Simulation summary

aqueous cleavage of the Ti-N bond of Ti(OOH)(OH)2-NHTi(OH)3 (a cluster model of titanium nitride in peroxide) by HCl, 1 M preassembled etchant plus 3 more explicit water molecules, initial binding of the incoming ligand at the metal, not the lowest channel identified / LC-ωPBE-D3(BJ)/SMD//B3LYP-D4 (remark: this method missed its lab check; rough, as a constrained structure stands in for a saddle; the metal has fewer neighbors than in many solids, so may react far more easily than its film; the metal may hold too few waters; ωB97M-V's barriers on metals are below measured ones; forms with a further bridge, which can be much lower, were left out) / ΔG‡(25 °C, largest rise from reactants or any earlier minimum) 71.6 kJ/mol
amorphous In-Ga-Zn oxide (In:Ga:Zn = 2:1:2), O atom (bonded to 3 In and 1 Zn; 2.73 Å from the defect) at an O vacancy holding one H (charge +1; as H on metal; the missing O was bonded to 2 In and 1 Zn; nearest metals In at 2.0 Å, Zn at 2.1 Å, In at 2.1 Å, Zn at 2.9 Å and Ga at 3.6 Å) / r2SCAN (remark: not checked against measurements; a learned potential made the glass; without the cell's charged background, about 0.2 eV higher per unit of positive charge; with the core hole its sign may differ) / initial-state ΔBE(O 1s) vs. the O mean in the defect-free film 0.34 eV / initial-state O 1s core-level binding energy shift relative to the same atom in the defect-free structure 0.18 eV
reaction 3 NiSi(s) + Ni(PF3)4(g) → 2/3 Ni5P4(s) + 2/3 NiP2(s) + 3 SiF4(g) / optB88-vdW//rev-vdW-DF2 (remark: this method missed its lab check, putting depositions too far uphill) / Δ$_r$G at 200 °C, p$_i$ = 1 bar for every gas -10.51 eV / Δ$_r$G at 300 °C, p$_i$ = 1 bar for every gas -10.76 eV / Δ$_r$G at 400 °C, p$_i$ = 1 bar for every gas -10.99 eV
bare Cu(100), ordered monolayer of the sulfonic acid C6H6O3S (R-SO3H → RSO3* + ½ H2, R = phenyl), 5.26 molecules per nm², 2 per cell / rev-vdW-DF2 (remark: this kind of calculation missed its lab check) / z$_{max}$(molecules) − z$_{max}$(uncoated surface), excluding H atoms 7.0 angstrom
(NH$_2$ + H)/AlN(10-10) (one Al-NH$_2$ bond per top Al, one N-H bond per top N), Al atom (in C3H10AlN2O; bonded to O and N, and to 3 N of the surface) of the adsorbed product of the step N-AlMe(OiPr)* + N2H4 → N-Al(OiPr)(NHNH2)* + CH4 (earlier: AlMe2(OiPr) monomer binds at N-H and loses Me as CH4), surface coverage 1.08 nm⁻² / HSE06 ΔSCF on r²SCAN+rVV10 geometries (remark: its lab check passed, but had no case like this; the product may have lower forms) / ΔBE(Al 2p3/2) vs. the substrate peak 0.24 eV
RuO2 [P42/mnm], interstitial Cl, most stable site, Cl takes a site of O and pushes that atom out, Cl next to 3 Ru and 8 O, host O displaced off the lattice sites, Cl taken from HCl with release of H2 / PBEsol on rescaled r²SCAN geometries (remark: not checked against measurements; run without spin, though r2SCAN would give the crystal moments) / energy of solution ΔE$_{sol}$ (ZPE not included) 5.91 eV / E$_{sol}$ incl. r2SCAN ZPE 5.93 eV
a-InGaZnO (In:Ga:Zn = 2:1:1), In atom (with a share of the trapped electrons; neighbours O at 2.06, 2.16 and 2.19 Å; nearest metal Ga at 2.66 Å; 1.88 Å from the defect) at an O vacancy holding one H (charge -1; as H on metal; the missing O was bonded to 1 In, 1 Ga and 1 Zn; nearest metals Ga at 1.5 Å, In at 1.9 Å, Zn at 2.4 Å, Ga at 3.4 Å and Ga at 3.6 Å) / r2SCAN (remark: such values missed their lab check, which had only other elements; a learned potential made the glass; it may ionize in a larger cell; metals trap two of the electrons, and in HSE06 such forms are almost never as stable as charge +1) / ¹¹⁵In C_Q -267 MHz / η (EFG) 0.36
β-gallium(III) oxide, Fe-on-Ga substitution paired with a Zn-on-Ga substitution, charge +1, spin 3/2, on the Ga site with 4 O at a mean 1.84 Å and the Ga site with 6 O at a mean 2.00 Å, about C1 symmetry, nucleus: Ga with 6 O at 1.91 to 2.11 Å, 3.09 Å from the atom with the most spin / DD-PBE0 on HSE06 geometries (remark: the ground state is unsure) / ⁶⁹Ga quadrupole coupling constant 20.1 MHz / ∫(ρ↑ − ρ↓) dV over the atom's Voronoi cell 0.003 electrons
α-cristobalite SiO$_2$(101) with a single-silanol density of 4.9 nm⁻², reaction O-InEt2* + NH3 → O-InEt(NH2)* + C2H6 (co-reactant's ligand exchange; following O-H* + InEt3 → O-InEt2* + C2H6; the grafted In is bonded to one O and one OH of the surface), simulation cell of area 1.63 nm² / rev-vdW-DF2//r²SCAN+rVV10 (remark: not checked against measurements) / overall reaction energy ΔE (isolated reactants → isolated products) -0.59 eV / reaction energy from separated reactants to separated products at the most favorable site found -0.66 eV / energy of the adsorbed products relative to the separated reactants, prior to desorption -0.82 eV / desorption energy E$_{des}$ of the gaseous product 0.23 eV
zinc-blende ZnSe [No. 216], In-on-Zn substitution paired with a Zn monovacancy, charge -1, atom: Se with 2 Zn at 2.42 Å and 1 In at 2.53 Å, 2.2 Å from the defect / HSE06 ΔSCF on r²SCAN geometries (remark: such values missed their lab check, which had only other elements) / Se 3d BE shift vs. pristine crystal -0.58 eV
clean MgO(100) surface, ordered monolayer of the amine C12H27N (R-NH2 → RNH2*, R = dodecyl) / optB88-vdW on rev-vdW-DF2 geometries (remark: this kind of calculation missed its lab check) / surface density that minimises the energy per adsorbed molecule (3.25, 3.79 and 4.55 compared) 4.55 molecules/nm²
alpha-molybdenum ditelluride, Na interstitial defect / DD-RSH-CAM (remark: a lower state may be missing; this method missed its lab check) / most positive stable charge state 1 e / lower limit of the stable charge states 0.00 e
P on Si's site with added H near the interface of HfO2/SiO2 on Si(001), 2.1 Å into the Si from interface 1, the upper (001) face of Si against SiO2 / r2SCAN (remark: one site in one model; one charge is only metastable; includes a wider rearrangement of the stack; the same calculation in HSE06 missed its lab check) / thermodynamic transition level ε(+2/+1) relative to the Si valence band maximum 1.03 eV / thermodynamic transition level ε(+2/0) relative to the Si valence band maximum -0.36 eV / thermodynamic transition level ε(+1/0) relative to the Si valence band maximum -1.76 eV
gaseous Hf(NMe2)3(SMe), name: tris(dimethylamido)(methanethiolato)hafnium / binary-encounter-Bethe (BEB) theory on Hartree-Fock orbitals with an ωB97M-V threshold (remark: not checked against measurements) / total cross section for ionization by electron impact at 8 eV 0.0275 Å² / total cross section for ionization by electron impact at 10 eV 0.786 Å² / total cross section for ionization by electron impact at 12 eV 2.43 Å² / total cross section for ionization by electron impact at 15 eV 5.51 Å² / total cross section for ionization by electron impact at 20 eV 12.6 Å² / total cross section for ionization by electron impact at 30 eV 23.2 Å²
conversion of adsorbed AlH(CH$_3$)$_2$ and adsorbed Ti(CH$_3$)Cl$_3$ into adsorbed AlH(CH$_3$)$_2$Cl and adsorbed Ti(CH$_3$)Cl$_2$ on Al-terminated Al$_3$Ti(110) / r²SCAN+rVV10//rev-vdW-DF2 (remark: this method puts whole depositions too far uphill; may include the slab's own magnetism) / reaction energy at infinite separation of the adsorbed species 0.18 eV
Cu on Si's site near the interface of pseudomorphic Si0.75Ge0.25 on Si(001), in Si$_{0.75}$Ge$_{0.25}$, 2.0 Å from interface 1, bonded to 4 Si atoms / HSE06 (remark: one site in one model) / vertical CTL from q = -1 to q = -2 with respect to the Si$_{0.75}$Ge$_{0.25}$ VBM 0.82 eV / relaxation energy after the vertical transition from charge -1 to -2 0.09 eV / vertical CTL from q = -2 to q = -1 with respect to the Si$_{0.75}$Ge$_{0.25}$ VBM 0.63 eV / relaxation energy after the vertical transition from charge -2 to -1 0.09 eV / offset ΔQ of the potential energy minima in the configuration coordinate diagram, -1/-2 1.5 amu^½ Å
Si$_2$H$_6$* + I* → SiH$_3$SiH$_2$* + HI* on the Si-terminated TiSi(210) surface (b < c < a) / harmonic transition-state theory on optB88-vdW//rev-vdW-DF2 (remark: the same calculation in rev-vdW-DF2 missed its lab check on barriers; only an estimate, as no saddle converged) / log10 of the reverse rate coefficient in s⁻¹ per surface site at 300 °C, for unit coverages of the reacting species 8.7
second intermediate in the aqueous cleavage of the Si-H bond of SiH(NH2)2-H (a cluster model of hydrogen-rich nitride or polysilazane) by water, 3 further explicit waters, in pure water, associative path; at this point: adduct / B3LYP-D4/C-PCM / Si–H_LG distance (LG: leaving group) 1.488 angstrom / Si–O distance to the incoming group 1.753 angstrom / entering group–reaction centre–leaving group bond angle 97 deg
an extra W atom in borosilicate glass with four B to 15 Si, mean over cells' lowest sites / PBEsol on r²SCAN geometries (remark: not checked against measurements; the glass is a bond-switching model) / (3+/2+) thermodynamic transition level above the valence band edge 0.38 eV / (2+/+) thermodynamic transition level above the valence band edge 0.74 eV / (+/0) thermodynamic transition level above the valence band edge 2.49 eV
ZrSi2 [Cmcm], added P atom, having taken the site of one Si, which it pushed off / r2SCAN (remark: not checked against measurements; a host atom left its site as it relaxed) / formation energy relative to the most stable P site in the extreme Zr-rich limit, where a native defect has zero formation energy 3.85 eV / formation energy relative to the most stable P site in the extreme Si-rich limit, where a native defect has zero formation energy 2.28 eV / formation energy above that of the most favorable P site, for chemical potentials at the middle of their allowed range 3.06 eV
half-monolayer (2×1) phase of O in triply coordinated sites on Mo(110), surface Mo atom (bonded to O, H and 10 Mo; 1.2 Å below the adsorbate-free surface's top heavy atom; one of 2 alike) beside reacted SiH2(NHtBu)2 (split into C8H21N2Si (on O) and H (on Mo)), surface coverage 0.55 nm⁻² / r²SCAN on r²SCAN+rVV10 geometries (remark: other products may be lower) / ground-state Bader charge of Mo 0.46 e / Q$_{Bader}$ of Mo (final state, incl. core-hole charge) 0.01 e
the reaction CH3CCHC(CH3)O* → CH3C(O)CHCCH2* + H* on Al/Cu-terminated η2-CuAl(001) (axes b < c < a) / r²SCAN+rVV10//rev-vdW-DF2 (remark: not checked against measurements) / reaction energy at infinite separation of the adsorbed species 0.18 eV
SnSSe (S/Sn/Se, bottom to top) atop monolayer PtSe$_2$, AbC BaC stacking, bottom-up stacking notation, uppercase anions, strained into a commensurate 1×1 cell / rev-vdW-DF2 with spin-orbit coupling (remark: not checked against measurements) / VBM relative to the vacuum level above (at 0.31 of the way from Γ to K) -5.488 eV / projected weight of the highest-energy valence band state on layer 1 from the bottom 86 % / projected weight of the highest-energy valence band state on layer 2 from the bottom 14 % / conduction band minimum at M relative to the top vacuum level -5.267 eV / fraction of the CBM probability density in layer 1 from the bottom 8 % / fraction of the CBM probability density in layer 2 from the bottom 92 %
ordered Hf$_{0.5}$Zr$_{0.5}$O$_2$ [No. 7], F-on-O substitution paired with a Sc-on-Hf substitution, polar orthorhombic phase, Hf and Zr in alternate (001) planes, charge +1, spin 1/2, on the O site with 2 Hf and 1 Zr at a mean 2.11 Å, about C1 symmetry, nucleus: Zr with 7 O at 2.09 to 2.24 Å, 2.16 Å from the atom with the most spin / r²SCAN on HSE06 geometries (remark: a lower, rearranged state exists; the isotropic part lacks core polarization; in a test radical the isotropic part was over 25% off the all-electron value) / anisotropic component (A∥ − A$_{iso}$)/2 of the ⁹¹Zr hyperfine tensor 0.51 MHz
isolated B atom adsorbed on the basal plane of single-layer 1T-ZrS$_2$ / transition-state theory on HSE06//r²SCAN+rVV10 with r²SCAN+rVV10's prefactor (remark: the same calculation in r2SCAN+rVV10 missed its lab check on barriers; the program warned about an electronic state; may depend on the cell and k-mesh) / single-path hopping rate in the most favourable direction at 25 °C 140000 s⁻¹ / single-path hopping rate in the most favourable direction at 100 °C 5.3e+06 s⁻¹ / single-path hopping rate in the most favourable direction at 250 °C 3.4e+08 s⁻¹ / single-path hopping rate in the most favourable direction at 400 °C 3.4e+09 s⁻¹
reaction Rh(C2H4)2(acac)* → Rh(CH3C(O)CHC(CH2)O)(C2H4)2* + H* on Rh(211) precovered with 5.6 Al per nm², 1.78 nm² cell, acac: acetylacetonate / RPBE//rev-vdW-DF2 (remark: it may split as it lands) / activation energy (E$_a$) relative to the adsorbed reactant state 1.21 eV
the reaction SiCl2I* → SiClI* + Cl* on Ni/Si-terminated NiSi(010) (axes b < a < c) / harmonic transition-state theory on r²SCAN+rVV10//rev-vdW-DF2 (remark: the same calculation in rev-vdW-DF2 missed its lab check on barriers) / log10 k$_{fwd}$ (s⁻¹) at 200 °C 10.4 / log10 k$_{fwd}$ (s⁻¹) at 300 °C 10.9 / log10 k$_{fwd}$ (s⁻¹) at 400 °C 11.2 / log10 of the reverse rate coefficient in s⁻¹ per surface site at 300 °C, for unit coverages of the reacting species 2.3
loss of one H atom from adsorbed C$_2$H$_2$ to the surface, forming CHC* and H*, on Al-terminated Ni$_2$Al$_3$(10-11) / harmonic transition-state theory on rev-vdW-DF2 (remark: this method missed its lab check on barriers) / log10 k$_{fwd}$ (s⁻¹) at 200 °C -2.4 / log10 k$_{fwd}$ (s⁻¹) at 300 °C 0.4 / log10 k$_{fwd}$ (s⁻¹) at 400 °C 2.4 / log10 of the reverse rate coefficient in s⁻¹ per surface site at 300 °C, for unit coverages of the reacting species 4.8 / log10 of the reaction probability per gas-surface collision at 300 °C 0.0
otherwise clean InN(10-10) surface, reaction C2H5* → H* + C2H4(g) (β-hydride elimination; the group's β H atom goes to a surface N atom that is three or more bonds from its site) at two bonded surface atoms (In-C2H5 and N-H), surface supercell of 1.61 nm² / HSE06-D3(BJ)//r²SCAN+rVV10 (remark: not checked against measurements; its electronic state is in doubt) / ΔE‡_rev (adsorbed products) 1.12 eV
molybdenum disilicide [No. 180], C40 structure, uniaxial tension along [0001], all other stress components relaxed / RPBE (remark: treated as a metal, though r2SCAN gives it a small gap; past the first instability in r2SCAN) / σ$_{true}$ (tension, ε = 30%) 33.0 GPa / σ$_{true}$ (tension, ε = 32.5%) 32.4 GPa
(0001) face of hexagonal-phase La$_2$O$_3$ after hydroxylation, with OH at an areal density of 10.0 nm⁻², N atom (in C4H12N2Ti; bonded to 2 C and Ti; accepting an H bond from O; one of 2 alike) of the adsorbed product of the step O-H* + O-Ti(NMe2)3* → (O)2Ti(NMe2)2* + HNMe2 (earlier: Ti(NMe2)4 binds at O-H and loses NMe2 as HNMe2), surface coverage 0.83 nm⁻² / r²SCAN+rVV10 (remark: one of several forms of this termination; the surface is metastable, as it has a lower form; the product may have lower forms) / bonded N–C distance 1.44 angstrom / bonded N–Ti distance 1.97 angstrom / hydrogen-bond distance to the H of the donor O–H group 1.96 angstrom / z coordinate relative to the highest non-hydrogen atom of the slab without adsorbate 2.3 angstrom
pristine Pt(111), ordered monolayer of the phosphonic acid C18H39O3P (R-PO(OH)2 → RPO3H* + ½ H2, R = octadecyl), 3.75 molecules/nm², 1 per cell / rev-vdW-DF2 (remark: this kind of calculation missed its lab check) / z$_{max}$(molecules) − z$_{max}$(uncoated surface), excluding H atoms 17.9 angstrom